Calculated properties

* Pb2Zr3O8 (space group C2/m, monoclinic): SevenNet-l3i5 (machine-learned potential) minimum optical phonon frequency ω_min at the Γ point (imaginary modes negative) 63.17 cm-1
* Mg3Sc2O6 (space group R3m, rhombohedral): DFT (PBEsol) minimum optical phonon frequency ω_min at the Γ point (imaginary modes negative) 78.58 cm-1, average high-frequency dielectric constant 3.703, long-wavelength refractive index n_∞ averaged over polarisation directions 1.924, double refraction (n_e − n_o) -0.065
* Ta2Pd3Pt3 (space group Pmmm, orthorhombic): DFT (PBEsol) minimum optical phonon frequency ω_min at the Γ point (imaginary modes negative) 88.50 cm-1
* hexagonal diamond silicon (space group P63/mmc, hexagonal): PET-MAD-S 1.6 (machine-learned potential) minimum optical phonon frequency ω_min at the Γ point (imaginary modes negative) 118.9 cm-1
* Cd6S2Se3Te (space group Cm): Stillinger-Weber (force field) minimum optical phonon frequency ω_min at the Γ point (imaginary modes negative) 63.43 cm-1
* cubic cesium lead trichloride (space group Pm-3m, cubic), -2% (001) biaxial strain: MACE-MPA-0 (machine-learned potential) minimum optical phonon frequency ω_min at the Γ point (imaginary modes negative) 13.96 cm-1
* Zr2NbMn2 (space group Immm, orthorhombic): r2SCAN meta-GGA minimum optical phonon frequency ω_min at the Γ point (imaginary modes negative) 123.6 cm-1
* Ti2RuAl2 (space group R3m, rhombohedral): SevenNet-0 (machine-learned potential) minimum optical phonon frequency ω_min at the Γ point (imaginary modes negative) 54.93 cm-1
* Pb2Hg2SnSe5 (space group R3m, rhombohedral): PET-MAD-S 1.6 (machine-learned potential) minimum optical phonon frequency ω_min at the Γ point (imaginary modes negative) -45.75 cm-1
* Al5NPAs3 (space group Imm2, orthorhombic): GFN1-xTB (tight binding) minimum optical phonon frequency ω_min at the Γ point (imaginary modes negative) 40.52 cm-1
* Nb7Mo (space group I4/mmm, tetragonal): DFT (PBEsol) minimum optical phonon frequency ω_min at the Γ point (imaginary modes negative) 111.0 cm-1
* C10H12O8 (space group P-1): rVV10 minimum optical phonon frequency ω_min at the Γ point (imaginary modes negative) 46.95 cm-1
* Hf4GaGeC2 (space group P-6m2): PET-MAD-S 1.6 (machine-learned potential) minimum optical phonon frequency ω_min at the Γ point (imaginary modes negative) 58.40 cm-1
* ordered Si1.5Ge0.5C (space group Cm, monoclinic): SevenNet-l3i5 (machine-learned potential) minimum optical phonon frequency ω_min at the Γ point (imaginary modes negative) 70.63 cm-1
* MgTaCo6 (space group P4/mmm, tetragonal): SevenNet-0 (machine-learned potential) minimum optical phonon frequency ω_min at the Γ point (imaginary modes negative) 107.1 cm-1
* MnCo4Al2Ga (space group Pmmm, orthorhombic): DFT (PBEsol) minimum optical phonon frequency ω_min at the Γ point (imaginary modes negative) 104.5 cm-1
* Mn3TeO8 (space group P2, monoclinic): SevenNet-l3i5 (machine-learned potential) minimum optical phonon frequency ω_min at the Γ point (imaginary modes negative) 145.8 cm-1
* Ti4N2O5 (space group I4cm, tetragonal), at the lattice parameters of Zr4N2O5: DFT (PBEsol) minimum optical phonon frequency ω_min at the Γ point (imaginary modes negative) -87.91 cm-1
* WRu2Ga (space group P4/mmm, tetragonal): DFT (PBEsol) minimum optical phonon frequency ω_min at the Γ point (imaginary modes negative) 157.1 cm-1
* C12H4F4Cl2Se2 (space group P-1, triclinic): r²SCAN+D3(BJ)-ATM minimum optical phonon frequency ω_min at the Γ point (imaginary modes negative) 26.40 cm-1, average high-frequency dielectric constant 3.302, long-wavelength refractive index n_∞ averaged over polarisation directions 1.817
* TaPd6Bi (space group P4/mmm, tetragonal): rev-vdW-DF2 minimum optical phonon frequency ω_min at the Γ point (imaginary modes negative) 52.12 cm-1
* Y2AuPd3 (space group P4mm, tetragonal): DFT (PBEsol) minimum optical phonon frequency ω_min at the Γ point (imaginary modes negative) 59.31 cm-1
* SrPdAs (space group P-6m2, hexagonal): DFT (PBEsol) minimum optical phonon frequency ω_min at the Γ point (imaginary modes negative) 104.2 cm-1
* Ba2IrCuAl4 (space group Amm2, orthorhombic): PET-OMat-S (machine-learned potential) minimum optical phonon frequency ω_min at the Γ point (imaginary modes negative) 47.18 cm-1